Calculated properties

Q: What does RPBE//r2SCAN+rVV10 give for a neutral Sb atom on Si's site in clean Si(001)-2×1, strained by −3.0% in its plane (2.22 nm² cell) (remark: r2SCAN+rVV10 missed its lab check; may include the trapping of the dopant's carrier)?
A: The segregation energy from the ninth atomic layer to the sixth atomic layer (negative if favourable) is -0.10 eV.

Q: What does rev-vdW-DF2//r2SCAN+rVV10 give for a neutral Al atom on Ge's site in Cl-covered Ge(001)-2×1 (1.28 nm² cell) (remark: r2SCAN+rVV10 missed its lab check)?
A: The segregation energy from the ninth atomic layer to the sixth atomic layer (negative if favourable) is 0.00 eV and the segregation energy from the ninth atomic layer to the top atomic layer, with that site's Cl gone to the gas as ½ Cl2 (negative if favourable) is 1.87 eV.

Q: What does r2SCAN+rVV10 give for a neutral Ga atom on Ge's site in clean Ge(001)-(2×1) under −3.0% biaxial strain (1.20 nm² cell) (remark: this method missed its lab check)?
A: The segregation energy from the ninth atomic layer to the sixth atomic layer (negative if favourable) is -0.01 eV.